First-principles data

1. amorphous phase of InGaZnO4 (3 K/ps quench), O atom (of a hydroxyl; neighbours In at 2.19 Å (which has 5 O), In at 2.19 Å (6 O), In at 2.30 Å (5 O); H at 0.974 Å; 0.97 Å from the defect) at an O vacancy holding two H (charge +2; as one H on metal and a hydroxyl; the missing O was bonded to 2 In and 1 Zn; nearest metals In at 2.1 Å, Zn at 2.1 Å, In at 2.2 Å, Ga at 2.9 Å and Zn at 3.4 Å): HSE06 on r2SCAN geometries (remark: such values missed their lab check; a learned potential made the glass) ¹⁷O quadrupole coupling C_Q (eQV_zz/h) -5.61 MHz, EFG asymmetry parameter η 0.25